With OFR2, we obtain for hexagonal Al3 Cu1 Sn2 Zr3 (P-62m) (on the lattice of Zr3CuAl3Ge2) a calculated band-gap energy of 0.00 eV.
With PET-OMat-S+D3(BJ) (machine-learned potential), we obtain for rhombohedral Cd1 Mg2 S2 Se1 (R3m) (remark: without LO-TO splitting) a maximum zone-center phonon frequency (no LO-TO splitting) of 344 cm⁻¹.
With DFT-r2SCAN, we obtain for rhombohedral Ge5 N8 Zr1 (R-3m) a lowest ω_opt(Γ) (< 0 if imaginary) of 86.08 cm⁻¹, an isotropic average of the lattice thermal conductivity tensor at 300 K of 9.665 W/m·K, a lattice thermal conductivity perpendicular to the c axis at 300 K of 9.196 W/m·K and a mean phonon thermal conductivity κph at 300 K, excluding phonon-isotope scattering of 9.903 W/m·K.
With DFT (LDA), we obtain for hexagonal Ge1 Ni1 Y1 (P63/mmc) a calculated band-gap energy of 0.00 eV.
With DFT-HSE06, we obtain for tetragonal Ba1 F1 Ni1 P1 (P4/nmm) a density of states N(E) averaged over approximately EF ± 0.2 eV of 0.225 states/eV per atom.
With DFT-r2SCAN, we obtain for hexagonal Al5 Cu1 Rh4 (P-6m2) a ρ_calc of 7.295 g/cm³, an average nearest-neighbor distance ⟨dNN⟩ of 2.543 angstrom, a lattice parameter a of 2.881 angstrom, a c lattice constant of 19.32 angstrom and a mean Rh-site bond distance (CN = 12) of 2.711 angstrom.
Calculations on monoclinic Ge1 Si3 W1 Zr3 (Pm) with BEEF-vdW yield a density of states N(E) averaged over approximately EF ± 0.2 eV of 0.538 states/eV per atom.
With rMGGAC, we obtain for tetragonal S2 Te1 Zn3 (I-4m2) (+2.4% biaxial strain in the (001) plane) a calculated band-gap energy of 2.29 eV.